| compound | symmetry | system | functional | remark | result |
|---|---|---|---|---|---|
| tetragonal TiPd7 | I4/mmm, tetragonal | (100) surface, slab thickness = 3.9 Å | DFT (r2SCAN) | - | average nearest-neighbor distance 2.551 Å; film thickness t from the outermost nuclear positions 3.075 Å; minimum nearest-neighbour distance 2.438 Å |
| wurtzite ZnO | P63mc | As substituting for Zn, 1 in 24 | hybrid DFT (HSE06) | doubtful: it includes the strain energy of another functional's geometry | ΔE_sub 3.73 eV |
| orthorhombic ordered VW0.5Mo0.5Te4 | Pmm2, orthorhombic | point defect As_Te (next to 2 Mo and 1 V), 1 out of 16 | r2SCAN+rVV10 | doubtful: the average over energy may be far from the value at the Fermi level itself, and can even change the other way | spin polarization near EF -14.63 % |
| tetragonal Sc2VIr5B2 | P4/mbm, tetragonal | point defect C_B, 1 out of 8 | PBEsol+DMFT | - | largest long-lived d-shell local moment in the paramagnetic state 0.816 μ_B; largest instantaneous d-electron local moment 1.943 μ_B |
| monoclinic Pd2InO4 | C2/c, monoclinic | point defect Sn_In, 1 out of 4 | r2SCAN+rVV10 | - | mean density of states in a window of roughly ±0.4 eV centred on EF 0.187 states/eV per atom |
| rhombohedral CaZrO3 (calcium zirconium oxide) | R3c, rhombohedral | - | DFT (PBEsol) | - | Debye temperature from elastic constants 573.9 K |
| B11 TiAg | P4/nmm | Mg substituting for Ti, 1 in 16 | r2SCAN+SOC | doubtful: it includes the strain energy of another functional's geometry | ΔE_sub 0.74 eV |
| La2CrGa6 | Fm-3m | (110) surface, 9.4 Å film | hybrid DFT (HSE06) | not the ground state; doubtful: it includes the strain energy of another functional's geometry | surface energy σ 1.06 J/m² |